DFT results

compound	system	method	remark	E_t − E_V (+2/+1, o-Hf0.5Zr0.5O2) [eV]
O vacancy close to the o-Hf0.5Zr0.5O2(100)/a-SiO2 heterointerface	0.7 Å from interface 1, on the orthorhombic Hf0.5Zr0.5O2 side	HISS	one site in one model; a metastable level in HSE06; the defect moves or rebonds away from this site; the same calculation in HSE06 missed its lab check	5.62
O vacancy complexed with NH near the o-Hf0.5Zr0.5O2(100)/a-Al2O3 heterointerface	0.0 Å from interface 1 on the amorphous Al2O3 side	TASK	one site in one model; a metastable level in HSE06; the passivant doesn't stay bonded at the defect; the same calculation in HSE06 missed its lab check	1.15